Simulation summary

r²SCAN+D4 gives BeCu2SiS4 in I-42m (+1% biaxial strain in the (100) plane) (remark: without LO-TO splitting) a highest optical phonon frequency at Γ of 575 cm⁻¹.
DFT-LDA gives ordered Mg0.25Cd0.5Hg0.25Te in Amm2 a directionally averaged hole effective mass (harmonic mean) of 0.103 m0.
DFT (PBEsol) predicts that Zn2SnGeN4 in I-4 (-0.5% uniaxial strain along [001]) has a strain-induced change in total energy of 0.122 meV atom⁻¹ and a longitudinal stress in uniaxial tension (+) or compression (−) of -0.631 GPa.
HSE06 hybrid DFT predicts that MgInAlO4 in R3m has a calculated band gap of 4.3 eV.
HSE06 hybrid DFT predicts that ordered Ga0.5Al0.5N in Pmmn (+4.5% shear strain between [010] and [001]) has a calculated band gap of 3.4 eV.
DFT-LDA gives Al2BiSbTe4 in P2/m (at 3 GPa) a cell volume per atom of 26 Å^3/atom.
r2SCAN meta-GGA gives NaK2Br3 in I4/mmm a directionally averaged hole effective mass (harmonic mean) of 1.501 m0.
HISS+SOC gives SnZnTe2 in P3m1 a calculated direct gap Eg,dir of 0.757 eV.